Neutral interstitial oxygen in BaNiSe2O8 (R-3, rhombohedral) (36-atom cell) was studied in SOGGA11, where its net spin moment of the cell equals 6 μB and its largest spin moment on one atom equals 1.628 μB.
Within DFT (LDA), Rb6Zn3PTe5 (P1, triclinic) (middle pair) is found to have a net spin moment of the cell of 2 μB and a largest spin moment on one atom of 0.775 μB.
Within DFT-r2SCAN, a neutral Se vacancy (site 4 of 4) in HfZr3S4Se4 (P1) (24-atom cell) (remark: doubtful: the moment doesn't fit the electron count, so bands are partly filled on this k-mesh) is found to have a net spin moment of the cell of 1.714 μB and a largest spin moment on one atom of 0.248 μB.
A neutral iodine vacancy defect (site 2 of 2) in LaBrI2 (P2_1/m, monoclinic) (32-atom cell) was studied in DFT-r2SCAN, where its net spin moment of the cell equals 1 μB and its largest spin moment on one atom equals 0.206 μB.
Ti substituting for Zn in chalcopyrite ZnGeAs2 (I-42d) (1 in 8) was studied in r2SCAN+rVV10, where its net spin moment of the cell equals 2 μB and its largest spin moment on one atom equals 1.266 μB.
Within DFT-HSE06, a neutral scandium vacancy defect in Sc2IrCrO8 (Cmmm, orthorhombic) (24-atom cell) is found to have a net spin moment of the cell of 1 μB and a largest spin moment on one atom of 1.471 μB.
Within r2SCAN+rVV10, Zn substituting for Tl in TlBr (P63/mmc) (1 in 18) is found to have a net spin moment of the cell of 1 μB and a largest spin moment on one atom of 0.182 μB.
Within TM, a neutral iodine vacancy defect in Rb2ThCl2I4 (C2/m, monoclinic) (36-atom cell) is found to have a net spin moment of the cell of 1 μB and a largest spin moment on one atom of 0.442 μB.
Neutral interstitial antimony in Al6As5Sb (R3, rhombohedral) (48-atom cell) was studied in MVS, where its net spin moment of the cell equals 1 μB and its largest spin moment on one atom equals 0.214 μB.
Within mBEEF, potassium-site cesium in a sheet of KOsOCl4 (1 in 4) (remark: doubtful) is found to have a net spin moment of the cell of 2.667 μB.
Within rVV10, germanium-site gallium in Li2BaGeO4 (I-42m, tetragonal) (12.5% Ga) is found to have a net spin moment of the cell of 1 μB and a largest spin moment on one atom of 0.130 μB.
Within vdW-DF2, tungsten-site magnesium (site 1 of 2) in monoclinic WO3 (P2_1/c, monoclinic) (1 in 8) (remark: doubtful: the moment doesn't fit the electron count, so bands are partly filled on this k-mesh) is found to have a net spin moment of the cell of 3.333 μB and a largest spin moment on one atom of 0.614 μB.
Within r2SCAN+rVV10, tin-site gold in ilmenite-type ZnSnO3 (1 in 8) is found to have a net spin moment of the cell of 1 μB and a largest spin moment on one atom of 0.356 μB.
Neutral interstitial manganese in RaMnTeO6 (P312, trigonal) (27-atom cell) was studied in HLE16, where its net spin moment of the cell equals 16 μB and its largest spin moment on one atom equals 4.575 μB.
Within DFT-r2SCAN, a neutral interstitial xenon atom in Y2NiF8 (C2/m, monoclinic) (33-atom cell) is found to have a net spin moment of the cell of 6 μB and a largest spin moment on one atom of 1.752 μB.
As substituting for Si in wadsleyite (Mg2SiO4) (Imma) (1 in 4) was studied in WC, where its net spin moment of the cell equals 0.999 μB and its largest spin moment on one atom equals 0.291 μB.
Within DFT-PBEsol, Cl substituting for S in Cu2GaAlS2Se2 (C2) (25% Cl) (remark: doubtful: the moment doesn't fit the electron count, so bands are partly filled on this k-mesh) is found to have a net spin moment of the cell of 0.667 μB and a largest spin moment on one atom of 0.148 μB.
Selenium-site antimony (site 1 of 3) in PdSe6Cl2 (P2_1/c, monoclinic) (1 in 24) was studied in DFT-r2SCAN, where its net spin moment of the cell equals 1 μB and its largest spin moment on one atom equals 0.348 μB.
A neutral iodine vacancy defect (site 1 of 2) in PtBr2I2 (P-1, triclinic) (30-atom cell) was studied in BEEF-vdW, where its net spin moment of the cell equals 0.998 μB and its largest spin moment on one atom equals 0.209 μB.
A neutral In vacancy in Sc2InN3 (P4/mmm) (48-atom cell) was studied in DFT-HSE06 (remark: doubtful), where its net spin moment of the cell equals 0.500 μB and its largest spin moment on one atom equals 0.223 μB.
Within DFT (LDA), selenium-site chlorine (site 2 of 3) in La3MnGaSe7 (P6_3, hexagonal) (1 in 28) (remark: not the ground state) is found to have a net spin moment of the cell of 19 μB and a largest spin moment on one atom of 4.500 μB.
Hafnium-site cobalt in cotunnite HfO2 (25% Co) was studied in DFT-HSE06, where its net spin moment of the cell equals 1 μB and its largest spin moment on one atom equals 1.343 μB.
Aluminum-site copper (site 2 of 2) in rhombohedral Al4C3 (1 in 16) was studied in DFT (LDA) (remark: doubtful), where its net spin moment of the cell equals 0.353 μB and its largest spin moment on one atom equals 0.059 μB.
Hafnium-site vanadium in Hf2MoO6 (C2/m, monoclinic) (25% V) was studied in PBEsol+U, where its net spin moment of the cell equals 5 μB and its largest spin moment on one atom equals 1.922 μB.